First-principles data

uncovered (100) face of copper, surface Cu atom (bonded to 8 Cu, and to C and Ru of the adsorbate; 0.1 Å above the adsorbate-free surface's top heavy atom) beside intact adsorbed Ru(EtCp)2, adsorption density 0.99 nm⁻² / r2SCAN+rVV10 (remark: partly dissociated, with a bond stretched by over 18%) / shortest Cu–Cu bond 2.51 angstrom / longest Cu–Cu bond length 2.58 angstrom / distance from surface Cu to the bonded C atom of the adsorbate 2.07 angstrom / distance from surface Cu to the bonded Ru atom of the adsorbate 2.57 angstrom